GGA-PBEsol predicts that Y4SiO8 (C2/m) (at 3 GPa) has a calculated bandgap energy of 3.52 eV.

GGA-PBEsol gives EuCu2Si2 (I4/mmm) (at 8 GPa) a calculated bandgap energy of 0.00 eV.

PBEsol0+SOC gives Cs2TiWN4 (I-4, tetragonal) a calculated bandgap energy of 3.22 eV.

PBEsol+DMFT gives MnNiSeS (Pmm2, orthorhombic) (+2% uniaxial deformation along [010]) a calculated bandgap energy of 0.00 eV.